Simulation summary

* ZrNiSi (P4/nmm), (001) surface, 19.0 Å film: DFT-HSE06 near-Fermi-level density of states (DOS, window half-width ≈ 0.2 eV) 0.311 states/eV per atom
* Ag2Zn8Ga (C2/m), (001) surface, 19.0 Å film: r2SCAN+rVV10 near-Fermi-level density of states (DOS, window half-width ≈ 0.2 eV) 0.252 states/eV per atom
* Ba1 Pd1 Sn3, (100)-oriented slab, film thickness ~10 Å: DFT-HSE06 (remark: doubtful) near-Fermi-level density of states (DOS, window half-width ≈ 0.2 eV) 0.340 states/eV per atom
* Al2 Ni1 Sr1 (R3m): vdW-DF3-opt1 near-Fermi-level density of states (DOS, window half-width ≈ 0.2 eV) 0.650 states/eV per atom, mean Fermi speed 4.093 10⁵ m/s
* V5Cr (Cmmm), (100) surface, 8.3 Å film: DFT-PBEsol near-Fermi-level density of states (DOS, window half-width ≈ 0.2 eV) 1.394 states/eV per atom
* C1 N3 Nb3 W1 (P3m1), (11-20) surface plane, 5.9 Å thick film: r2SCAN+D3(BJ)-ATM near-Fermi-level density of states (DOS, window half-width ≈ 0.2 eV) 0.587 states/eV per atom
* In1 Sn1 (I41/amd), (110) surface plane, 8.6 Å thick film: BEEF-vdW (remark: doubtful) near-Fermi-level density of states (DOS, window half-width ≈ 0.2 eV) 0.511 states/eV per atom
* ordered Sn0.4Si0.2Ge0.4 (C2/m): OFR2 near-Fermi-level density of states (DOS, window half-width ≈ 0.2 eV) 0.501 states/eV per atom
* K2Pd2CoS4 (Fmmm), (110) surface, 10.5 Å film: DFT-PBEsol near-Fermi-level density of states (DOS, window half-width ≈ 0.2 eV) 0.519 states/eV per atom, electron spin polarization in an energy window around EF -92.79 %, maximum local spin moment 1.401 Bohr magnetons
* VMoMnFeAl (R3m): DFT-PBEsol near-Fermi-level density of states (DOS, window half-width ≈ 0.2 eV) 0.554 states/eV per atom, Voigt–Reuss–Hill shear modulus 124.5 GPa, polycrystalline Young's modulus (Hill) 318.4 GPa, elastic stiffness coefficient c11 416.1 GPa, elastic stiffness coefficient c12 159.8 GPa, elastic stiffness coefficient c13 145.4 GPa
* Se4 Ta1 (P4/mcc): GAM near-Fermi-level density of states (DOS, window half-width ≈ 0.2 eV) 0.257 states/eV per atom
* Cr5 Mo4 (I4/mmm): DFT-r2SCAN near-Fermi-level density of states (DOS, window half-width ≈ 0.2 eV) 0.613 states/eV per atom